Simulation summary

compound  space group  theory  remark  result
orthorhombic Zr2O  Pnnm  PBEsol  -  cell volume per atom 15 Å³ per atom
tetragonal GeSi2C2Sn  I-4m2  HISS  doubtful  calculated Eg 0.3 eV